Computed values

Task: estimate the r2SCAN meta-GGA result for B6N5Sb (Cm, monoclinic).
Answer: D(E) averaged from about 0.4 eV below to about 0.4 eV above EF 0.119 states/eV per atom

Q: What does DFT (PBEsol) give for Fe14CoNi (I4/mmm, tetragonal) (+2% (001) biaxial strain)?
A: The D(E) averaged from about 0.4 eV below to about 0.4 eV above EF is 0.928 states/eV per atom, the spin polarisation of the electronic states near the Fermi level is 3.38 %, the maximum site-projected spin moment is 2.459 μB and the mean in-plane stress σ∥ (positive = tensile) is 5.139 GPa.

Task: estimate the r2SCAN meta-GGA result for MnCo2Bi3S6 (C2/m, monoclinic).
Answer: D(E) averaged from about 0.4 eV below to about 0.4 eV above EF 0.402 states/eV per atom, spin polarisation of the electronic states near the Fermi level 22.76 % and maximum site-projected spin moment 3.239 μB

Q: What does r2SCAN meta-GGA give for TaTiPt10 (C2/m)?
A: The D(E) averaged from about 0.4 eV below to about 0.4 eV above EF is 0.745 states/eV per atom.

Q: What does r2SCAN meta-GGA give for CaCdCu4O6 (Pmm2, orthorhombic) ((001) in-plane biaxial strain of +1%, no out-of-plane cell relaxation)?
A: The D(E) averaged from about 0.4 eV below to about 0.4 eV above EF is 0.290 states/eV per atom, the E_strain is 1.565 meV atom⁻¹ and the mean in-plane stress σ∥ (positive = tensile) is 2.414 GPa.

Task: estimate the r2SCAN meta-GGA result for CuIrAl10 (Pmmm, orthorhombic) ([010], [001] shear strain component = +4.5%).
Answer: D(E) averaged from about 0.4 eV below to about 0.4 eV above EF 0.312 states/eV per atom, E_strain 4.053 meV atom⁻¹ and stress in shear 1.935 GPa

Task: estimate the DFT (PBEsol) result for Ti2O3 (Ia-3, cubic) (using the Mn2O3 cell parameters).
Answer: D(E) averaged from about 0.4 eV below to about 0.4 eV above EF 0.714 states/eV per atom, spin polarisation of the electronic states near the Fermi level 40.74 %, GH 60.85 GPa, aggregate Young's modulus Y (VRH) 167.0 GPa, elastic stiffness coefficient c11 294.3 GPa and elastic stiffness coefficient c12 180.0 GPa
Measurements on unstrained Ti2O3 (R-3c) find a shear modulus of 94.5 GPa.

Q: What does N12 give for Ir2Pb (Pnma) (on the lattice of Ir2Sn)?
A: The D(E) averaged from about 0.4 eV below to about 0.4 eV above EF is 0.586 states/eV per atom.

Task: estimate the r2SCAN meta-GGA result for La3Mg5ScGa6 (F222, orthorhombic).
Answer: D(E) averaged from about 0.4 eV below to about 0.4 eV above EF 0.482 states/eV per atom

Task: estimate the DFT-LDA result for FeCoB2 (Amm2, orthorhombic).
Answer: D(E) averaged from about 0.4 eV below to about 0.4 eV above EF 0.729 states/eV per atom, spin polarisation of the electronic states near the Fermi level -23.42 % and maximum site-projected spin moment 0.939 μB

Q: What does r2SCAN meta-GGA give for Li3NpS4 (Pmmm, orthorhombic)?
A: The D(E) averaged from about 0.4 eV below to about 0.4 eV above EF is 0.513 states/eV per atom, the spin polarisation of the electronic states near the Fermi level is 71.77 % and the maximum site-projected spin moment is 2.776 μB.

Task: estimate the BLYP result for Pd2AlSn (P21/c, monoclinic) (uniaxial strain ε = -0.8% along [001]).
Answer: D(E) averaged from about 0.4 eV below to about 0.4 eV above EF 0.291 states/eV per atom

Task: estimate the r2SCAN meta-GGA result for ZnTi2O4 (Fd-3m, cubic) ((111) in-plane biaxial strain of +2%, no out-of-plane cell relaxation).
Answer: D(E) averaged from about 0.4 eV below to about 0.4 eV above EF 0.606 states/eV per atom, E_strain 10.51 meV atom⁻¹ and mean in-plane stress σ∥ (positive = tensile) 7.838 GPa

Q: What does GAM give for CoNi3Au2Sn8 (Pm, monoclinic) (using the CoPd3Au2Sn8 cell parameters)?
A: The D(E) averaged from about 0.4 eV below to about 0.4 eV above EF is 0.468 states/eV per atom.

Q: What does r2SCAN meta-GGA give for La2Cu2ZnCd (P-3m1, trigonal)?
A: The D(E) averaged from about 0.4 eV below to about 0.4 eV above EF is 0.760 states/eV per atom.

Q: What does r2SCAN meta-GGA give for Ru2Cu7Al3 (I-4m2) (+2% biaxial strain in the (001) plane)?
A: The D(E) averaged from about 0.4 eV below to about 0.4 eV above EF is 0.390 states/eV per atom, the spin polarisation of the electronic states near the Fermi level is -9.03 %, the maximum site-projected spin moment is 0.715 μB, the E_strain is 2.001 meV atom⁻¹ and the mean in-plane stress σ∥ (positive = tensile) is 1.273 GPa.

Q: What does r2SCAN meta-GGA give for Ga13C2 (R-3m, rhombohedral)?
A: The D(E) averaged from about 0.4 eV below to about 0.4 eV above EF is 0.287 states/eV per atom.

Q: What does r2SCAN meta-GGA give for MnTiSb2 (P-3m1, trigonal) (120° spin spiral)?
A: The D(E) averaged from about 0.4 eV below to about 0.4 eV above EF is 0.541 states/eV per atom and the maximum site-projected spin moment is 3.910 μB.

Task: estimate the DFT (PBEsol) result for HfScCu2Si2 (P21/m, monoclinic) ((100) in-plane biaxial strain of +2.4%, no out-of-plane cell relaxation).
Answer: D(E) averaged from about 0.4 eV below to about 0.4 eV above EF 0.456 states/eV per atom, E_strain 17.97 meV atom⁻¹ and mean in-plane stress σ∥ (positive = tensile) 7.597 GPa

Q: What does BEEF-vdW give for Mn3Co4Ge (Cmcm, orthorhombic)?
A: The D(E) averaged from about 0.4 eV below to about 0.4 eV above EF is 0.578 states/eV per atom, the spin polarisation of the electronic states near the Fermi level is 73.97 % and the maximum site-projected spin moment is 2.977 μB.

Q: What does r2SCAN meta-GGA give for MnCo4Te6 (R-3, rhombohedral) (-1% (0001) biaxial strain) (remark: not the ground state)?
A: The D(E) averaged from about 0.4 eV below to about 0.4 eV above EF is 0.411 states/eV per atom, the spin polarisation of the electronic states near the Fermi level is 43.16 % and the maximum site-projected spin moment is 4.042 μB.

Task: estimate the HSE06 hybrid DFT result for CaCoNiSi2 (Imma, orthorhombic).
Answer: D(E) averaged from about 0.4 eV below to about 0.4 eV above EF 0.340 states/eV per atom

Q: What does r2SCAN meta-GGA give for In5GaN4Sb2 (Pmm2, orthorhombic)?
A: The D(E) averaged from about 0.4 eV below to about 0.4 eV above EF is 0.156 states/eV per atom.

Task: estimate the DFT (PBEsol) result for Ba5Ga6 (P-6m2, hexagonal).
Answer: D(E) averaged from about 0.4 eV below to about 0.4 eV above EF 0.605 states/eV per atom, GH 19.42 GPa, aggregate Young's modulus Y (VRH) 48.32 GPa, elastic stiffness coefficient c11 61.42 GPa, elastic stiffness coefficient c12 11.94 GPa and elastic stiffness coefficient c13 18.70 GPa